r²SCAN predicts that the (100) surface plane of VP<sub>2</sub>O<sub>7</sub> (space group #43) has a specific surface energy of 0.8 J/m².

r²SCAN predicts that Mn<sub>2</sub>C (space group #60) has a site magnetic moment (max.) of 2.56 μ_B, a μ_0M_s of 1.98 T, an absolute spin polarisation at the Fermi level of 27 % and an energy gain of the FM state over the most stable alternative spin configuration of 10 meV per magnetic atom.